RPBE ΔSCF on r2SCAN+rVV10 geometries run on clean RuAl(110) surface, surface Ru atom (bonded to 6 Al and 4 Ru, and to 2 Cl and Mo of the adsorbate; 0.4 Å above the adsorbate-free surface's top heavy atom) beside intact adsorbed MoOCl4, adsorbed at a surface density of 1.00 × 10¹⁴ per cm² (remark: its lab check passed, but had no case like this; at best metastable, as a reacted form is lower) finished: E_B(Ru 3d5/2) − E_B(substrate Ru 3d5/2) = 0.50 eV